First-principles data

Q: What does PBE give for V5CrRu10B4 (space group P4/m, No. 83)?
A: The maximum atom-resolved spin moment is 1.200 μB.

Task: estimate the PBE+U result for AgAuV2O4 (space group Ama2, No. 40).
Answer: maximum atom-resolved spin moment 1.890 μB

Q: What does PBE+U give for CaVPbO5 (space group C2/m, No. 12)?
A: The maximum atom-resolved spin moment is 0.000 μB.

Q: What does PBE+U give for RbVAs2O8 (space group R-3)?
A: The maximum atom-resolved spin moment is 0.000 μB.

Q: What does r2SCAN give for BaMnAsBi (space group I4/mmm, No. 139)?
A: The maximum atom-resolved spin moment is 4.045 μB.

Q: What does r2SCAN give for Li4SbNi3O8 (space group R-3m, No. 166)?
A: The maximum atom-resolved spin moment is 1.450 μB.

Task: estimate the r2SCAN result for LiMg6MnO8 (space group P4/mmm).
Answer: maximum atom-resolved spin moment 3.810 μB

Task: estimate the PBE result for C14 ZrMn2 (remark: doubtful).
Answer: maximum atom-resolved spin moment 0.796 μB

Task: estimate the r2SCAN result for Ag4VOsO6 (space group C2, No. 5).
Answer: maximum atom-resolved spin moment 1.830 μB

Q: What does PBE+U give for Cs3Mn2O2F7 (space group C2/c, No. 15)?
A: The maximum atom-resolved spin moment is 2.830 μB.

Q: What does PBE give for Sr2TiMoO6 (space group I4/m, No. 87) (remark: doubtful)?
A: The maximum atom-resolved spin moment is 0.247 μB.

Task: estimate the BLYP+U result for NiVAsO6 (space group Cc, No. 9).
Answer: maximum atom-resolved spin moment 1.801 μB